Relaxed structures from a DFT study of the reaction Si3H8* → SiH3SiH2* + SiH3* on Si-terminated MnP-type RhSi(011) (axes b < a < c) precovered with 10.1 F per nm²

They can include metastable forms and reference structures, such as a clean host or a free molecule. Learned potentials proposed many of the starting structures, and made any amorphous part.

A slab (F16Rh48Si48), relaxed in rev-vdW-DF2 with the first 48 atoms held:
112
Lattice="13.2151 0 0 -5.5688 11.9845 0 0 0 25" pbc="T T F"
Si 12.645 1.027 6
Si 5.431 1.414 6
Si 7.949 4.023 6
Si 0.735 4.41 6
Si 3.253 7.019 6
Si 9.255 7.406 6
Si -1.443 10.016 6
Si 4.559 10.403 6
Rh 10.353 0.718 6.726
Rh 1.421 2.201 6.726
Rh 5.657 3.714 6.726
Rh 9.94 5.197 6.726
Rh 0.961 6.71 6.726
Rh 5.244 8.194 6.726
Rh -3.735 9.707 6.726
Rh 0.548 11.19 6.726
Rh 3.475 0.243 6.992
Rh 7.711 1.756 6.992
Rh -1.221 3.239 6.992
Rh 3.015 4.752 6.992
Rh 7.298 6.235 6.992
Rh -1.681 7.748 6.992
Rh 2.602 9.231 6.992
Rh 6.838 10.744 6.992
Si 3.701 2.543 7.718
Si 9.702 2.93 7.718
Si -0.995 5.539 7.718
Si 5.006 5.926 7.718
Si 7.524 8.535 7.718
Si 0.31 8.922 7.718
Si 2.828 11.531 7.718
Si -4.386 11.918 7.718
Si 0.161 2.173 8.795
Si 6.162 2.559 8.795
Si 8.68 5.169 8.795
Si 1.466 5.556 8.795
Si 3.984 8.165 8.795
Si -3.23 8.552 8.795
Si -0.712 11.161 8.795
Si 5.289 11.548 8.795
Rh 6.848 0.35 9.521
Rh 11.084 1.863 9.521
Rh 2.152 3.346 9.521
Rh 6.388 4.859 9.521
Rh -2.544 6.343 9.521
Rh 1.692 7.856 9.521
Rh 5.975 9.339 9.521
Rh -3.004 10.852 9.521
Rh 4.22 1.377 9.725
Rh -0.484 4.372 9.742
Rh 3.723 5.897 9.729
Rh 8.057 7.389 9.717
Rh -0.972 8.903 9.741
Rh 3.358 10.378 9.735
Rh 8.449 2.937 9.768
Rh 7.583 11.931 9.782
Si 5.749 7.075 10.422
Si 9.131 0.707 10.494
Si 1.96 1.107 10.46
Si 4.415 3.7 10.489
Si 10.447 4.1 10.504
Si -0.273 6.698 10.491
Si 8.282 9.697 10.517
Si 1.06 10.071 10.48
Si 5.525 0.477 11.637
Si 11.673 0.729 11.642
Si 0.852 3.451 11.621
Si 9.44 6.359 11.649
Si 6.899 3.715 11.658
Si 2.212 6.745 11.666
Si 4.722 9.482 11.706
Si -2.455 9.73 11.682
Rh 3.254 0.036 12.136
Rh 11.762 3.038 12.12
Rh 7.064 6.12 12.144
Rh 7.642 1.448 12.201
Rh 2.933 4.508 12.244
Rh 2.389 9.047 12.155
Rh 0.688 1.205 12.339
Rh -1.729 7.503 12.271
Rh 6.865 10.437 12.26
Rh 9.085 4.055 12.407
Rh 4.485 7.14 12.353
Rh 8.82 8.493 12.433
Rh -0.159 10.164 12.437
Rh 4.994 2.714 12.467
Rh 0.317 5.707 12.469
Rh 4.19 11.75 12.493
Si 5.152 5.015 13.262
Si 0.476 8.004 13.31
Si 6.48 8.217 13.257
Si 9.492 1.874 13.734
Si 1.385 11.596 13.673
F 11.034 2.389 14.19
F -3.757 11.603 14.162
Si 2.544 3.404 14.272
F 9.844 5.25 14.343
Si -2.1 6.319 14.267
Si 8.056 10.721 14.286
F 1.233 2.393 14.351
F 2.596 10.817 14.467
F 3.693 2.325 14.693
F -0.919 5.274 14.692
F 6.227 8.264 14.847
F 6.099 0.191 14.906
F 5.355 4.983 14.858
F 0.688 7.926 14.904
F 8.64 9.463 15.103
F 8.891 1.821 15.22
F 7.208 11.566 15.342
F 2.333 4.332 15.546
F -2.35 7.217 15.555
